{"compound": "monoclinic NiPb15S32", "space_group": "C2", "method": "HSE06", "remark": "the magnetic order is undecided", "largest atomic moment [μB]": 1.52, "magnetisation [T]": 0.02}
{"compound": "hexagonal CsN6Zr5", "space_group": "P63/mmc", "method": "r2SCAN+rVV10", "energy of formation [eV per atom]": -1.8}